Computed values

With DFT (LDA), we obtain for the G-phase Ge7Ni16Ti6 (100) surface (no spin) a work function of 5.03 eV.
Calculations on the BaPt2Zn9 (110) surface (I41/amd) with DFT (r2SCAN) yield a work function of 3.22 eV.
With r2SCAN+rVV10, we obtain for the Bi2K3 (11-1) surface (C2/c) a work function of 2.68 eV.
With DFT-PBEsol, we obtain for the Al3Co5 (221) surface (Cmmm) a work function of 4.90 eV.
With DFT (r2SCAN), we obtain for the N4Ti2Zr (130) surface (Cmcm) a work function of 4.21 eV.
With DFT (r2SCAN), we obtain for the Er2Os (001) surface (Pnma) a work function of 3.20 eV.
Calculations on the GeHf3 (211) surface (P42/n) with r2SCAN+rVV10 yield a work function of 4.24 eV.
Calculations on the Ga3Ti2Zr3 (10-12) surface (P63/mcm) with DFT (r2SCAN) yield a work function of 4.07 eV.